According to LDA, antipolar o-Hf0.25Zr0.75O2 (Pbca) with uncompensated V_O on 1.56% of O sites (stress-free, one quasi-random Zr24Hf8O63 cell) (remark: not checked against measurements) has a relative energy with respect to the ferroelectric Pca2_1 phase of -15.7 meV per formula unit.
At the r²SCAN level, Y-doped monoclinic ZrO2 (P21/c) with 6.25% of cation sites doped, charge-compensating O vacancies on 1.56% of O sites and uncompensated O vacancies on a further 3.12% (stress-free, one quasi-random Zr30Y2O61 cell) (remark: not checked against measurements) shows a relative energy with respect to the ferroelectric Pca2_1 phase of -30.6 meV per formula unit.
According to LDA, monoclinic (P21/c) HfO2 with Sr on 3.12% of the cation sites and compensating vacancies on 1.56% of the O sites (stress-free, one quasi-random Hf31SrO63 cell) (remark: not checked against measurements) has a relative energy with respect to the ferroelectric Pca2_1 phase of -35.7 meV per formula unit.
At the HSE06 on r2SCAN+rVV10 geometries level, antipolar o-HfO2 (Pbca) with 12.5% Dy cation substitution compensated by 3.12% vacancies on the O sublattice (stress-free, one quasi-random Hf28Dy4O62 cell) (remark: not checked against measurements) shows a relative energy with respect to the ferroelectric Pca2_1 phase of -0.9 meV per formula unit.
At the HSE06 on r2SCAN+rVV10 geometries level, the tetragonal (P42/nmc) phase of ZrO2 doped with Ca on 6.25% of cation sites, with 3.12% of the O sites vacant for charge compensation (stress-free, one quasi-random Zr30Ca2O62 cell) (remark: the same calculation in r2SCAN+rVV10 missed its lab check; the polar phase is strongly distorted) shows a relative energy with respect to the ferroelectric Pca2_1 phase of -18.3 meV per formula unit.
According to LDA, the tetragonal (P42/nmc) phase of Hf0.5Zr0.5O2 doped with Dy on 6.25% of cation sites, with 1.56% of the O sites vacant for charge compensation (stress-free, one quasi-random Hf15Zr15Dy2O63 cell) (remark: the same calculation in r2SCAN+rVV10 missed its lab check) has a relative energy with respect to the ferroelectric Pca2_1 phase of 1.5 meV per formula unit.
According to r²SCAN, t-ZrO2 (space group P42/nmc) co-doped with 6.25% Al and 3.12% Ce on cation sites plus 1.56% compensating V_O per O site (stress-free, one quasi-random Zr29Al2CeO63 cell) (remark: the same calculation in r2SCAN+rVV10 missed its lab check) has a relative energy with respect to the ferroelectric Pca2_1 phase of -29.8 meV per formula unit.
At the LDA level, Hf0.5Zr0.5O2 in the antipolar Pbca structure, dual-substituted on the cation sublattice with 12.5% Gd and 12.5% Ta (stress-free, one quasi-random Hf12Zr12Gd4Ta4O64 cell) (remark: not checked against measurements) shows a relative energy with respect to the ferroelectric Pca2_1 phase of -13.1 meV per formula unit.
At the r²SCAN level, Pbca-Hf0.25Zr0.75O2 (antipolar orthorhombic polymorph) (stress-free, one quasi-random Zr24Hf8O64 cell) (remark: not checked against measurements) shows a relative energy with respect to the ferroelectric Pca2_1 phase of -11.5 meV per formula unit.
According to HSE06 on r2SCAN+rVV10 geometries, antipolar orthorhombic (Pbca) HfO2 with Zr on 50% of the cation sites, with the dopants filling adjacent cation planes in turn, normal to the polar phase's a axis (stress-free, Hf16Zr16O64 cell) (remark: not checked against measurements) has a relative energy with respect to the ferroelectric Pca2_1 phase of -10.6 meV per formula unit.
At the HSE06 on r2SCAN+rVV10 geometries level, antipolar orthorhombic (Pbca) ZrO2 with Y on 12.5% of the cation sites and compensating vacancies on 3.12% of the O sites, with the dopants clustered on neighbouring sites (stress-free, Zr28Y4O62 cell) (remark: not checked against measurements; the polar phase is strongly distorted) shows a relative energy with respect to the ferroelectric Pca2_1 phase of -3.0 meV per formula unit.
At the r2SCAN+rVV10 level, non-polar orthorhombic (Pbcn) HfO2 with Gd on 6.25% of the cation sites, Ce on 3.12% of the cation sites and compensating vacancies on 1.56% of the O sites (stress-free, one quasi-random Hf29Gd2CeO63 cell) (remark: not checked against measurements) shows a relative energy with respect to the ferroelectric Pca2_1 phase of 91.7 meV per formula unit.
At the HSE06 on r2SCAN+rVV10 geometries level, non-polar orthorhombic (Pbcn) HfO2 with Mo on 12.5% of the cation sites and compensating vacancies on 6.25% of the cation sites (stress-free, one quasi-random Hf26Mo4O64 cell) (remark: not checked against measurements) shows a relative energy with respect to the ferroelectric Pca2_1 phase of -48.3 meV per formula unit.
At the r²SCAN level, centrosymmetric orthorhombic (Pbcn) HfO2 with Y dopants on 3.12% and Ta dopants on 3.12% of the metal sites (stress-free, one quasi-random Hf30YTaO64 cell) (remark: not checked against measurements) shows a relative energy with respect to the ferroelectric Pca2_1 phase of 17.3 meV per formula unit.
At the LDA level, Y-doped monoclinic HfO2 (P21/c) with 6.25% of cation sites doped, charge-compensating O vacancies on 1.56% of O sites and uncompensated O vacancies on a further 1.56% (stress-free, one quasi-random Hf30Y2O62 cell) (remark: not checked against measurements) shows a relative energy with respect to the ferroelectric Pca2_1 phase of -33.4 meV per formula unit.
According to LDA, monoclinic (P21/c) HfO2 with Al on 6.25% of the cation sites, Ce on 3.12% of the cation sites and compensating vacancies on 1.56% of the O sites (stress-free, one quasi-random Hf29Al2CeO63 cell) (remark: not checked against measurements) has a relative energy with respect to the ferroelectric Pca2_1 phase of -37.9 meV per formula unit.
At the r²SCAN level, monoclinic (P21/c) HfO2 with Sr on 6.25% of the cation sites and compensating vacancies on 3.12% of the O sites (stress-free, one quasi-random Hf30Sr2O62 cell) (remark: not checked against measurements) shows a relative energy with respect to the ferroelectric Pca2_1 phase of -22.9 meV per formula unit.
According to HSE06 on r2SCAN+rVV10 geometries, P21/c ZrO2 with 9.38% of the cations replaced by Ti (stress-free, one quasi-random Zr29Ti3O64 cell) (remark: not checked against measurements) has a relative energy with respect to the ferroelectric Pca2_1 phase of -60.3 meV per formula unit.
According to r²SCAN, Ge:Hf0.5Zr0.5O2, monoclinic P21/c, with Ge on 3.12% of cation sites and uncompensated V_O on 3.12% of O sites (stress-free, one quasi-random Zr16Hf15GeO62 cell) (remark: not checked against measurements) has a relative energy with respect to the ferroelectric Pca2_1 phase of -55.1 meV per formula unit.
At the PBEsol level, P21/c Hf0.5Zr0.5O2 with 18.8% of the cations replaced by Y, charge-balanced by O vacancies at 4.69% site concentration (stress-free, one quasi-random Hf13Zr13Y6O61 cell) (remark: not checked against measurements; the polar phase is strongly distorted; a more distorted form of the stress-free polar phase is lower) shows a relative energy with respect to the ferroelectric Pca2_1 phase of -25.1 meV per formula unit.
According to HSE06 on r2SCAN+rVV10 geometries, tetragonal (P42/nmc) HfO2 with Ti on 9.38% of the cation sites (stress-free, one quasi-random Hf29Ti3O64 cell) (remark: the same calculation in r2SCAN+rVV10 missed its lab check; the tetragonal cell is distorted, and is tetragonal only on average) has a relative energy with respect to the ferroelectric Pca2_1 phase of 33.7 meV per formula unit.
At the LDA level, P21/c Hf0.5Zr0.5O2 with 6.25% of the cations replaced by Y, charge-balanced by O vacancies at 1.56% site concentration (stress-free, one quasi-random Hf15Zr15Y2O63 cell) (remark: not checked against measurements) shows a relative energy with respect to the ferroelectric Pca2_1 phase of -32.3 meV per formula unit.
According to HSE06 on r2SCAN+rVV10 geometries, monoclinic (P21/c) ZrO2 with La on 12.5% of the cation sites and F on 6.25% of the anion sites (stress-free, one quasi-random Zr28La4O60F4 cell) (remark: not checked against measurements) has a relative energy with respect to the ferroelectric Pca2_1 phase of -42.9 meV per formula unit.
At the r²SCAN level, the antipolar Pbca polymorph of ZrO2 with cerium on 6.25% of the metal sites (each cation plane normal to the polar phase's b axis filled before the adjacent one is started) (stress-free, Zr30Ce2O64 cell) (remark: not checked against measurements) shows a relative energy with respect to the ferroelectric Pca2_1 phase of -7.1 meV per formula unit.
According to LDA, monoclinic (P21/c) HfO2 with Al on 12.5% of the cation sites and compensating vacancies on 3.12% of the O sites, with the dopants filling adjacent cation planes in turn, normal to the polar phase's a axis (stress-free, Hf28Al4O62 cell) (remark: not checked against measurements) has a relative energy with respect to the ferroelectric Pca2_1 phase of -68.8 meV per formula unit.
According to PBEsol, antipolar orthorhombic (Pbca) HfO2 with Al on 6.25% of the cation sites, Si on 3.12% of the cation sites and compensating vacancies on 1.56% of the O sites (stress-free, one quasi-random Hf29Al2SiO63 cell) (remark: not checked against measurements) has a relative energy with respect to the ferroelectric Pca2_1 phase of 9.4 meV per formula unit.
At the PBEsol level, antipolar o-ZrO2 (Pbca) with 18.8% Sm cation substitution compensated by 4.69% vacancies on the O sublattice (stress-free, one quasi-random Zr26Sm6O61 cell) (remark: not checked against measurements; the polar phase is strongly distorted; a more distorted form of the stress-free antipolar phase is lower) shows a relative energy with respect to the ferroelectric Pca2_1 phase of 0.1 meV per formula unit.
According to r2SCAN+rVV10, HfO2 in the antipolar Pbca structure, dual-substituted on the cation sublattice with 6.25% Lu and 6.25% Ta (stress-free, one quasi-random Hf28Lu2Ta2O64 cell) (remark: not checked against measurements) has a relative energy with respect to the ferroelectric Pca2_1 phase of -19.4 meV per formula unit.
According to PBEsol, antipolar Pbca ZrO2 co-doped with 6.25% Y and 6.25% Sc on the cation sublattice and charge-compensated by 3.12% vacancies on the O sublattice (stress-free, one quasi-random Zr28Y2Sc2O62 cell) (remark: not checked against measurements; a more distorted form of the stress-free polar phase is lower) has a relative energy with respect to the ferroelectric Pca2_1 phase of -4.2 meV per formula unit.
According to LDA, monoclinic (P21/c) Hf0.5Zr0.5O2 with Y on 3.12% of the cation sites, Sc on 3.12% of the cation sites and compensating vacancies on 1.56% of the O sites (stress-free, one quasi-random Hf15Zr15YScO63 cell) (remark: not checked against measurements) has a relative energy with respect to the ferroelectric Pca2_1 phase of -38.3 meV per formula unit.
According to r2SCAN+rVV10, tetragonal (P42/nmc) HfO2 doped with Ca on 3.12% of the cation sites, with compensating vacancies on 1.56% and uncompensated vacancies on 1.56% of the O sites (stress-free, one quasi-random Hf31CaO62 cell) (remark: this method missed its lab check; the tetragonal cell is distorted, and is tetragonal only on average) has a relative energy with respect to the ferroelectric Pca2_1 phase of 50.5 meV per formula unit.
According to PBEsol, non-polar orthorhombic HfO2 (space group Pbcn) doped with 12.5 cat.% Sc and charge-balanced by oxygen vacancies on 3.12% of oxygen sites (stress-free, one quasi-random Hf28Sc4O62 cell) (remark: not checked against measurements) has a relative energy with respect to the ferroelectric Pca2_1 phase of 78.9 meV per formula unit.